With r2SCAN + one-dimensional multiphonon theory with HSE06 coupling, we obtain for a C-for-O substitution next to a Si-for-Hf substitution in monoclinic HfO₂ (P2₁/c) (O site with Hf coordination number 4 and average bond distance 2.20 Å, supercell moment 1 μB for charge +1, 0 μB for charge 0) (remark: it has rearranged away from the named sites; one charge is never the lowest (negative U); the host also self-traps holes; such values missed their lab check badly, and real capture can be far faster) a direct nonradiative multiphonon hole capture cross section at T = 300 K, initial charge state 0 of 1.6e-21 cm². Calculations on a Ge-for-Si substitution next to a vacancy on the C sublattice in 4H-SiC (hk configuration, Si(h) and C(k) sites, total magnetic moment 1 μ_B for q = +1 and 0 μ_B for q = 0) with HISS + one-dimensional multiphonon theory with HSE06 coupling (remark: a lower electronic state was found; such values missed their lab check badly, and real capture can be far faster) yield a direct nonradiative multiphonon hole capture cross section at T = 300 K, initial charge state 0 of 6.6e-20 cm². Calculations on Mo on Ti's site in rutile TiO2 (P42/mnm) (net spin 1 μB at charge +1 and 2 μB at charge 0) with HSE06 + one-dimensional multiphonon theory (remark: depends on the cell's size; other routes probably dominate; such values missed their lab check badly, and real capture can be far faster) yield a direct multiphonon-emission cross section for conduction-band electron capture at 300 K, q = +1 of 6.9e-17 cm², a direct multiphonon-emission cross section for conduction-band electron capture at 150 K, q = +1 of 1.1e-16 cm², a direct multiphonon-emission cross section for conduction-band electron capture at 450 K, q = +1 of 4.9e-17 cm², a direct multiphonon rate coefficient for electron capture at T = 300 K into the defect with initial charge q = +1 of 8.5e-10 cm³/s and an activation energy of the electron capture cross-section near 300 K, charge state +1 of -0.02 eV.